- YRhGa in Pnma: PBE shear modulus 28.6 GPa, Young's modulus 79 GPa